DFT (LDA) predicts that Ag substituting for Ti in TiMoMn4 (F-43m) (1 in 4) has a density of states N(E) averaged over approximately E_F ± 0.4 eV of 1.351 states/eV per atom.

hybrid DFT (HSE06) predicts that a neutral vacancy on the Pd sublattice (V_Pd) (4-fold site) in AgPdO2 (C2/m) (24-atom cell) has a calculated max. energy gap near E_F of 0.407 eV, a calculated E_LUMO − E_HOMO of 0.350 eV and a highest spin magnetic moment among all atomic sites of 0.351 μ_B.

DFT (r2SCAN) predicts that Ru substituting for Ir in Ca2IrCuN (P4/mmm) (1 in 6) has a density of states N(E) averaged over approximately E_F ± 0.4 eV of 0.365 states/eV per atom.

r2SCAN-L predicts that TiNi6Si2Ge2 (Amm2) (remark: doubtful: it includes the strain energy of another functional's geometry) has a ΔE_mix vs. P-6m2 Ni6TiGe4 and P-6m2 Ni6TiSi4 of -11.71 meV/atom.

DFT (r2SCAN) gives Pb3SnCs4Br12 (I4/m) a m_e* of 0.23 mₑ.

hybrid DFT (HSE06) gives Rh2KP2 (I4/mmm) a density of states N(E) averaged over approximately E_F ± 0.2 eV of 0.226 states/eV per atom.

HSE06+D3 gives a two-dimensional structure of Sb6Se2Te7 (Cm) (1 layer) a mean NN distance of 2.947 Å, a thickness between the outermost atoms of 7.331 Å, a cell parameter a of 4.185 Å and a b-axis length of 21.79 Å.

HSE12s gives a neutral N self-interstitial (N_i) in Zr2Hf3CN4 (C2/m) (30-atom cell) a density of states N(E) averaged over approximately E_F ± 0.4 eV of 0.250 states/eV per atom.